Computed values

We ran r2SCAN on the Y2Ti2O7 (12-1) surface in P2_1/c and found that its ionization energy is 6.37 eV.